Task: estimate the dielectric-dependent PBE0 result for a-Sc2Si2O7 on GaN (remark: a learned potential made the glass).
Answer: theoretical insulator gap 7.46 eV

Task: estimate the dielectric-dependent PBE0 result for a-Al0.5Y0.5O1.29N0.14 on GaN (remark: a learned potential made the glass).
Answer: theoretical insulator gap 5.48 eV

Task: estimate the dielectric-dependent PBE0 result for a-Si0.6Nd0.4O1.8 on 4H-SiC (remark: a learned potential made the glass; 4f levels left out).
Answer: theoretical insulator gap 7.25 eV

Q: What does dielectric-dependent PBE0 give for a-La0.9Y0.1O1.09N0.27 on 4H-SiC (remark: a learned potential made the glass)?
A: The theoretical insulator gap is 3.34 eV.